DFT results

According to DFT (r2SCAN), rhombohedral MgCd₂Sn₂Se₅ (11-20) (space group R3m, rhombohedral) (8.1 Å thin film) (remark: doubtful: it includes the strain energy of another functional's geometry) has a surface energy per unit area of 0.30 J m-2.
According to DFT (r2SCAN), the (010) surface of Pd5Sn (space group C2/m) (8.0 Å film) has a surface energy per unit area of 1.52 J m-2.
According to DFT (r2SCAN), monoclinic SnGeTe₂ (010) (space group Cm, monoclinic) (10.7 Å thin film) has a surface energy per unit area of 0.30 J m-2.
According to SOGGA, orthorhombic Sr₂Ga₃ (001) (space group Cmcm, orthorhombic) (10.8 Å thin film) (remark: doubtful: it includes the strain energy of another functional's geometry) has a surface energy per unit area of 0.94 J m-2.
According to r2SCAN+SOC, tetragonal AgCu₅ (110) (space group P4/mmm, tetragonal) (7.5 Å thin film) (remark: doubtful: it includes the strain energy of another functional's geometry) has a surface energy per unit area of 1.48 J m-2.
At the DFT-PBEsol level, the (010) surface of Pb3SeTe2 (space group Pmmn) (9.5 Å film) shows a surface energy per unit area of 0.25 J m-2.
According to PET-OMat-S (machine-learned potential), a (100)-oriented surface of orthorhombic bismuth oxysulfide (Bi₂O₂S) (space group Pnnm, orthorhombic) (5.7 Å thin film) has a surface energy per unit area of 0.44 J m-2.
According to DFT (r2SCAN), trigonal CoAu₂AgIn (11-20) (space group P3m1, trigonal) (8.7 Å thin film) (remark: doubtful: the cells may differ in a second way, such as a distortion that only some of them made, so their differences needn't come from the stated change) has a surface energy per unit area of 0.91 J m-2.
According to hybrid DFT (HSE06), a (100)-oriented surface of orthorhombic magnesium tin nitride (MgSnN₂) (space group Pna2₁, orthorhombic) (5.9 Å thin film) has a surface energy per unit area of 1.65 J m-2.
According to rMS-RPBEl, rhombohedral ZrNb₃C₃ (11-20) (space group R3m, rhombohedral) (7.9 Å thin film) (remark: doubtful: it includes the strain energy of another functional's geometry) has a surface energy per unit area of 2.80 J m-2.
According to DFT-PBEsol, tetragonal CoAg₃Zn₄ (110) (space group P4/mmm, tetragonal) (6.0 Å thin film) has a surface energy per unit area of 1.36 J m-2.
According to r2SCAN+D3(BJ)+SOC, orthorhombic CaAs₂ (001) (space group Pnma, orthorhombic) (10.4 Å thin film) (remark: doubtful: it includes the strain energy of another functional's geometry) has a surface energy per unit area of 0.93 J m-2.
According to GAM, orthorhombic Ti₆VRh₅ (010) (space group Cmmm, orthorhombic) (19.3 Å thin film) (remark: doubtful: it includes the strain energy of another functional's geometry) has a surface energy per unit area of 2.11 J m-2.
According to hybrid DFT (HSE06), tetragonal RuCo₂Ni₂Al₅ (110) (space group P4mm, tetragonal) (6.2 Å thin film) (remark: doubtful: it includes the strain energy of another functional's geometry) has a surface energy per unit area of 2.00 J m-2.
According to BEEF-vdW, the (100) surface of MgBeZn2O4 (space group I-42m) (4.4 Å film) (remark: doubtful: it includes the strain energy of another functional's geometry) has a surface energy per unit area of 2.62 J m-2.
According to MACE-MPA-0 (machine-learned potential), B19 VPt (001) (space group Pmma, orthorhombic) (9.5 Å thin film) has a surface energy per unit area of 1.84 J m-2.
According to hybrid DFT (HSE06), monoclinic ScGa₂AlO₆ (001) (space group C2/c, monoclinic) (10.3 Å thin film) has a surface energy per unit area of 1.43 J m-2.
At the PET-OMat-S (machine-learned potential) level, tetragonal FeCo₂Ni₂ (110) (space group I4mm, tetragonal) (5.2 Å thin film) shows a surface energy per unit area of 2.53 J m-2.
At the DFT-PBEsol level, the (110) surface of FeIrCo4 (space group Pmmm) (6.2 Å film) (remark: not the ground state) shows a surface energy per unit area of 2.46 J m-2.
At the DFT-PBEsol level, the (110) surface of Sr3Al2Ge4 (space group C2/m) (3.9 Å film) shows a surface energy per unit area of 0.87 J m-2.
According to DFT-PBEsol, orthorhombic RuSn₄ (010) (space group Ccce, orthorhombic) (11.8 Å thin film) has a surface energy per unit area of 0.72 J m-2.
At the DFT-PBEsol level, trigonal Co₇Ni₂ (11-20) (space group P-31m, trigonal) (8.5 Å thin film) shows a surface energy per unit area of 2.91 J m-2.
According to DFT-PBEsol, orthorhombic perovskite YbVO₃ (001) (5.2 Å thin film) has a surface energy per unit area of 1.31 J m-2.
At the hybrid DFT (HSE06) level, hexagonal ZrNiGe (11-20) (space group P6₃mc, hexagonal) (4.1 Å thin film) (remark: doubtful: it includes the strain energy of another functional's geometry) shows a surface energy per unit area of 2.02 J m-2.
According to DFT-PBEsol, the (100) surface of KCuO2 (space group Cmcm) (11.2 Å film) has a surface energy per unit area of 0.26 J m-2.
At the DFT-PBEsol level, tetragonal Y₂CoAg (110) (space group P4/mmm, tetragonal) (7.1 Å thin film) shows a surface energy per unit area of 1.15 J m-2.
At the DFT (r2SCAN) level, tetragonal NiCu₂Zn₃ (101) (space group P4/mmm, tetragonal) (10.4 Å thin film) shows a surface energy per unit area of 1.57 J m-2.
According to DFT (r2SCAN), the (100) surface of Ti4VBi2 (space group I4/mcm) (10.4 Å film) has a surface energy per unit area of 1.40 J m-2.
At the DFT (r2SCAN) level, orthorhombic Mg₂PtPd₃ (100) (space group Cmmm, orthorhombic) (4.0 Å thin film) shows a surface energy per unit area of 1.60 J m-2.
According to SevenNet-0 (machine-learned potential), a (110)-oriented surface of tetragonal diiron silicide (Fe₂Si) (space group P4/mmm, tetragonal) (7.8 Å thin film) has a surface energy per unit area of 1.51 J m-2.
At the DFT (r2SCAN) level, tetragonal NbCoSi (001) (space group P4/nmm, tetragonal) (12.3 Å thin film) shows a surface energy per unit area of 2.54 J m-2.
According to HSE12s, monoclinic Ba₂RuO₂Se₂ (010) (space group C2/m, monoclinic) (8.0 Å thin film) (remark: doubtful: it includes the strain energy of another functional's geometry) has a surface energy per unit area of 0.66 J m-2.